crystal & space group & case & functional & remark & substitution energy [eV] \\
\hline
Bi2O2Te & I4/mmm, tetragonal & Sn_Bi, substitution level 1/10 & r2SCAN+rVV10 & doubtful: it includes the strain energy of another functional's geometry & 0.21 \\
tantalum titanium carbide Ta4TiC5 & R-3m, rhombohedral & vanadium replacing Ta (site 2 of 2), substitution level 1/16 & HSE & - & 0.59 \\